Computed values

We ran LDA on Fe₆ZrSi₃Ge₃ (P3m1, #156) (remark: not the ground state) and found that its magnetic moment is 0.51 μB/atom.

We ran PBE on MnFeTe2 (P-3m1) and found that its magnetic moment is 1.25 μB/atom.

When a (0001) film of Co (about 10 Å thick, with Cu for the outermost Co) is calculated with PBE, the magnetic moment is 0.96 μB/atom.

When hexagonal FeTe(101̄0) (P6₃/mmc, #194) (3.6 Å film) is calculated with PBE, the magnetic moment is 1.21 μB/atom.